First-principles data

TbCuOS [P4/nmm, No. 129] | DFT-r2SCAN | formation enthalpy: -2.27 eV per atom
ZrHg [P4/mmm, No. 123] | DFT-r2SCAN | formation enthalpy: -0.25 eV per atom
BaCu3Sn4O12 [Im-3] | r2SCAN+U | formation enthalpy: -1.73 eV per atom
AgMg2AlS4 [I-42m, No. 121] | r2SCAN+rVV10 | formation enthalpy: -1.27 eV per atom
BeCdGe2As4 [I-4, No. 82] | r2SCAN+rVV10 | formation enthalpy: -0.15 eV per atom
YAl7C32N16H32Br24 [C2, No. 5] | r2SCAN+D4 | formation enthalpy: -0.42 eV per atom
Zr6Tl2O [Fm-3m, No. 225] | DFT-r2SCAN | formation enthalpy: -0.72 eV per atom
Mn9Co8Al18Ge [C2/m, No. 12] | DFT-r2SCAN | formation enthalpy: -0.34 eV per atom